r2SCAN run on Rb2HfF6 in P-3m1 finished: occupied Rb p-band center = -6.25 eV, E_min(F p band) − E_max(Rb p band) = 3.85 eV